Task: estimate the PBEsol result for Ge on Rh's site at the 1/2⟨110⟩ edge dislocation in Rh (Fm-3m) (Burgers vector 1/2⟨110⟩, line along ⟨112⟩, glide plane (111), one defect per 9.3 Å of line).
Answer: distance from Ge to its nearest atom (in the bulk) 2.67 Å and Löwdin charge of Ge (in the bulk) -0.37 e

Q: What does r2SCAN give for Ge_i in a-SiBCN:H (8% H) (q = 0, average of the lowest-energy sites of the cells) (remark: this method missed its lab check; the glass is a bond-switching model; the guest binds to a flaw of the glass in some cells)?
A: The distance from Ge to its nearest atom is 1.99 Å.